Simulation summary

r2SCAN+rVV10, from the optical spectrum run on Bi2Hg4TaF12 in P1 finished: plasma energy of the free electrons = 3.58 eV